Calculated properties

Si dangling bond (backed by two O and one Si) with P in place of the Si near the interface of SiO2 on Si(001) (model 2), 0.9 Å from interface 1 on the amorphous SiO2 side by HSE (remark: one site in one model) -> M_tot (spin) for charge state 0 0.00 μ_B, P–O bond length, the shortest bond of the P atom, in charge state 0 1.625 angstrom, IAO atomic charge of P for the defect in charge state 0 0.91 e
monoclinic HfO2 (P21/c), Mg on Hf's site next to Sc on Hf's site, charge -1, atom: O with 1 O at 1.50 Å, 1 Mg at 2.05 Å and 1 Hf at 2.20 Å, 2.1 Å from the defect by PBEsol ΔSCF on r2SCAN geometries (remark: such values missed their lab check; less sure, as charge may have moved towards the hole) -> O 1s XPS chemical shift vs. the equivalent site in the defect-free crystal 1.78 eV, O 1s XPS chemical shift vs. the mean of all oxygen sites in the defect-free crystal 1.54 eV
F2 adsorbate on hydroxylated hexagonal wurtzite ZnO(10-10) with surface densities of 3.0 nm⁻² terminal OH, 3.0 nm⁻² bridging OH and 3.0 nm⁻² H2O, coverage 0.75 per nm², reacted: split into OHF (with OH from the surface, unbound) and F (on Zn), 1 F-F bond opened by HSE06-D3//r2SCAN+rVV10 (remark: not checked against measurements; other products may be lower) -> reactive adsorption energy E_ads vs. gas-phase adsorbate (more negative = stronger binding) -2.17 eV
gallium nitride, complex of As on the N site and B on the Ga site (As(N)–B(Ga)), charge 0, Cs symmetry, local vibrational mode: the 2nd highest of 5 by r²SCAN (remark: may lie within the host's longitudinal optical band) -> isotopic shift Δν in the harmonic approximation (¹⁰B relative to ¹¹B at the B atom of the defect) 14.0 cm⁻¹, Δω_harm (¹⁴N → ¹⁵N at an N site 1.65 Å from the defect B) -3.7 cm⁻¹
Mg3CdTe4 (P-43m), Sb on the Te site (Sb(Te)), ordered alloy, elemental reference states for all atomic chemical potentials by rev-vdW-DF2 with HSE06 band edges (remark: not checked against measurements) -> midgap formation energy 1.86 eV, energetically most favorable charge state, Fermi level halfway between VBM and CBM -1 e
the reaction CHCHNH2* → CHCHNH* + H* on Al-terminated NiAl(100) by RPBE//rev-vdW-DF2 -> energy barrier for the surface reaction from the adsorbed initial state 1.14 eV
germanium, substitutional Cr dopant (Cr(Ge)), at the measured lattice, charge 0, spin 1, about Td symmetry, nucleus: Cr with 4 Ge at 2.47 to 2.48 Å, part of the defect and with the most spin by PBEsol on HSE06 geometries (remark: transition-metal guests' couplings missed their lab check; may be spin-contaminated; the orbital term is left out, and may be large) -> isotropic ⁵³Cr hyperfine coupling constant 11.9 MHz, chromium-53 anisotropic hyperfine coupling T (A∥ = a_iso + 2T) 0.00 MHz
perovskite SrZrO3 with 1 Mg for Zr and 1 O vacancy in 8 formula units, lowest arrangement found, stress-free, space group P1 by r2SCAN+rVV10 (remark: not checked against measurements) -> fractional contribution of oxygen to the valence band edge 0.94, normalised weight w_O at the conduction band edge 0.38, normalised weight w_Sr at the conduction band edge 0.35, normalised weight w_Zr at the conduction band edge 0.23
Ga3AlP4 (P-43m), I on the P site (I(P)), alloy with an ordered atomic arrangement by DD-RSH-CAM (remark: this charge state isn't settled) -> distance between I and its nearest neighbor Al in the +2 charge state 2.72 angstrom, off-center displacement of I (charge state +2) 0.02 angstrom, distance between I and its nearest neighbor Al in the +1 charge state 2.70 angstrom, off-center displacement of I (charge state +1) 0.02 angstrom, distance between I and its nearest neighbor Al in the 0 charge state 2.67 angstrom, off-center displacement of I (charge state 0) 0.11 angstrom
Rh(111) (clean surface), surface Rh atom (bonded to 9 Rh, and to Cl of the adsorbate; level with the adsorbate-free surface's top heavy atom; one of 6 alike) beside reacted WOCl4 (split into Cl2OW (on Rh) and 2 × Cl (on Rh)), adsorbed at a surface density of 1.01 × 10¹⁴ per cm² by r2SCAN ΔSCF on r2SCAN+rVV10 geometries (remark: its lab check passed, but had no case like this; other products may be lower) -> Rh 3d5/2 binding energy (referenced to the Fermi level, calibrated to one measured line) 306.91 eV, Rh 3d5/2 BE shift from the substrate signal -0.31 eV, Rh 3d5/2 BE shift from the substrate line (initial-state part only) -0.38 eV, Rh 3d5/2 final-state shift vs. the substrate line 0.07 eV
second transition state in the aqueous cleavage of the Si-N bond of Si(OPO(OH)2)(OH)2-NHSiH3 (a cluster model of nitride in phosphoric acid) by HF2⁻ with NH4⁺, 3 further explicit waters, etchant at 1 mol/L, its parts already together, associative path; at this point: Si-N breaks by ωB97M-V/SMD//B3LYP-D4 -> WBI(Si–N_leaving) 0.18, IAO net charge q(Si) of the central atom 1.95 e, IAO charge q(N) of the leaving atom -0.99 e
a-InGaZnO (In:Ga:Zn = 1:4:1), Ga atom (bonded to 6 O; 4.00 Å from the defect) at interstitial H (charge -1; as a hydroxyl; nearest metals Ga at 2.4 Å, Ga at 2.6 Å, Zn at 2.7 Å, Ga at 2.8 Å and In at 3.0 Å) by HSE06 on r2SCAN geometries (remark: such values missed their lab check; a learned potential made the glass; it may ionize in a larger cell; metals trap two of the electrons, and in HSE06 such forms are almost never as stable as charge +1) -> ⁷¹Ga quadrupole coupling constant (C_Q) 9.6 MHz
the reaction Zn(C2H5)2* → Zn(C2H5)* + C2H5* on Ir(111) precovered with 2.5 Me-amd per nm², 1.61 nm² cell, Me-amd: N,N'-dimethylacetamidinate by r2SCAN+rVV10//rev-vdW-DF2 (remark: the same calculation in rev-vdW-DF2 missed its lab check on clean surfaces' barriers; an adsorbed state may be short-lived; the saddle is mainly another motion than the bond's breaking) -> energy barrier for the surface reaction from the adsorbed initial state 0.04 eV
Al4Sb3As (P-43m), Pb on the Al site (Pb(Al)), alloy with an ordered atomic arrangement by HSE (remark: this method missed its lab check) -> max. stable charge state q 1 e, minimum stable charge q_min -1 e
isolated Ar atom on free-standing pristine single-layer 1H-WSe2, at the TS for diffusion through the layer by r2SCAN+rVV10 (remark: bonds of the sheet break open; new bonds form within the sheet) -> net spin moment 2 μ_B
Cl-terminated Si0.5Ge0.5(100)-(2×1) surface with one Cl per dimer atom, etch step (*Ge)2SiCl2 + Cl(g) → (*Ge)SiCl3 + *Ge• (Cl• breaking the Si-Ge back bond, from the Si side; once the site has reacted with 1 Cl2), Si site, starting bonds (Å): Cl 2.03, Cl 2.09, Ge 2.37, Ge 2.43, cell 1.22 nm² by r2SCAN+rVV10 (remark: not checked against measurements; includes the strain of a crowded layer; one random arrangement of the alloy; without the halogen atom's spin-orbit coupling) -> E_ads before reaction (negative = bound) -0.43 eV